Calculated properties

Calculations on the Ta-Co compound TaCo5 (space group #12) with r²SCAN yield a N(E) within ~0.2 eV of EF of 0.807 states/eV per atom, a spin polarisation of the electronic states near the Fermi level of -51.60 %, a VRH shear modulus G of 85.37 GPa, a Young's modulus (Voigt–Reuss–Hill average) of 225.1 GPa, a maximum spin magnetic moment on a single atom of 1.772 μ_B and a Poisson's ratio (Voigt–Reuss–Hill average) of 0.318.

With GGA-PBEsol, we obtain for Ca2Pt2Ga (space group Immm) a N(E) within ~0.2 eV of EF of 0.424 states/eV per atom, a VRH shear modulus G of 38.80 GPa, a Young's modulus (Voigt–Reuss–Hill average) of 101.7 GPa, a Poisson's ratio (Voigt–Reuss–Hill average) of 0.310, a polycrystalline P-wave velocity of 4.033 km/s and a speed of sound (shear waves, polycrystal) of 2.115 km/s.

With LAK, we obtain for Fe2TeSeS2 (space group #6) (under an applied pressure of 8 GPa) a N(E) within ~0.2 eV of EF of 0.074 states/eV per atom.

With OFR2, we obtain for ZrIrCo4 (space group F-43m) (+1.5% uniaxial strain along [001], other dimensions held) a N(E) within ~0.2 eV of EF of 1.149 states/eV per atom, a spin polarisation of the electronic states near the Fermi level of -60.32 % and a maximum spin magnetic moment on a single atom of 1.551 μ_B.

With TM, we obtain for Ge6Si3C (space group #119) (remark: doubtful) a N(E) within ~0.2 eV of EF of 0.043 states/eV per atom.

Calculations on AuGaSeTe (space group #187) (cell parameters taken from InGaSeTe) with LDA yield a N(E) within ~0.2 eV of EF of 0.347 states/eV per atom.

With BEEF-vdW, we obtain for Ti3Co5 (space group Cmmm) (+1% uniaxial strain along [001]) a N(E) within ~0.2 eV of EF of 0.617 states/eV per atom, a spin polarisation of the electronic states near the Fermi level of -19.23 % and a maximum spin magnetic moment on a single atom of 0.638 μ_B.

Calculations on the Ru-Pt-Pd-Ni compound Ru2PtPdNi4 (space group #25) (cell parameters taken from Fe2PtPdNi4) with rMS-RPBEl yield a N(E) within ~0.2 eV of EF of 1.565 states/eV per atom.